Calculated properties

MS-B86bl gives a neutral vanadium-on-W antisite in W2VSnS8 (space group #44) (24-atom cell, from the pure elements) (remark: doubtful: it includes the strain energy of another functional's geometry) a formation enthalpy of -0.30 eV. OFR2 gives a neutral missing O atom (VO) in barium tin oxide (space group #148) (40-atom cell, from the pure elements) (remark: doubtful: it includes the strain energy of another functional's geometry) a formation enthalpy of 3.98 eV. PET-MAD-S 1.6 (machine-learned potential) predicts that a neutral Rh-on-In antisite (RhIn) (site 2 of 2) in RhPt12In3 (space group #123) (32-atom cell, from the pure elements) has a formation enthalpy of 1.61 eV. DFT-r2SCAN gives neutral O in an interstitial position (O_i) in LaThPt4Si4 (space group #12) (30-atom cell, from the pure elements) a formation enthalpy of -3.11 eV. PET-OMat-S (machine-learned potential) predicts that a neutral missing Al atom (VAl) (site 4 of 5) in Pt2Cu4Al9 (space group #146) (30-atom cell, from the pure elements) has a formation enthalpy of 1.25 eV. DFT-PBEsol predicts that a neutral missing F atom (VF) (site 3 of 3) in Cs3CuF6 (space group #2) (30-atom cell, from the pure elements) has a formation enthalpy of 2.00 eV. vdW-DF-cx gives a neutral missing Zn atom (VZn) in CdZn2S3 (space group #44) (30-atom cell, from the pure elements) (remark: doubtful: it includes the strain energy of another functional's geometry) a formation enthalpy of 4.10 eV. DFT-r2SCAN predicts that a neutral missing Zn atom (VZn) in La5Ag2Zn (space group #140) (32-atom cell, from the pure elements) has a formation enthalpy of 1.12 eV. DFT-r2SCAN gives a neutral Ti-on-Pd antisite (TiPd) in TiPdCuIn (space group #216) (32-atom cell, from the pure elements) a formation enthalpy of 1.96 eV. DFT-r2SCAN gives a neutral missing Nb atom (VNb) (next to 4 As and 2 P) in ordered NbAs0.5P0.5 (space group #7) (32-atom cell, from the pure elements) a formation enthalpy of 3.98 eV. BEEF-vdW gives a neutral missing Sc atom (VSc) in Sc3RuCoGa4 (space group #143) (27-atom cell, from the pure elements) (remark: doubtful: it includes the strain energy of another functional's geometry) a formation enthalpy of 2.83 eV. rVV10 predicts that a neutral Hg vacancy in HgO (space group C2/c) (36-atom cell, Hg-rich) has a formation enthalpy of 2.35 eV.